DFT results

We ran r2SCAN+rVV10//rev-vdW-DF2 on SiH2Cl2* → SiHCl2* + H* on the Si-terminated Mo3Si(110) surface with 3.7 N(CH3)2/nm² preadsorbed (1.35 nm² surface supercell) (remark: not checked against measurements; the layer rearranges into a higher form than its reference, and a lower one may exist; the search may have missed a lower arrangement of the layer) and found that its reaction energy for separately adsorbed reactants and products is 0.23 eV.
We ran rev-vdW-DF2 on the reaction Ti(CH3CH(CH3)O)2* → Ti(CH3CH(CH3)O)(CH3C(CH3)O)* + H* on Si/Ti-terminated Ti5Si3(0001) (remark: this method puts whole depositions too far uphill; the program warned about an electronic state) and found that its reaction energy for separately adsorbed reactants and products is -1.14 eV.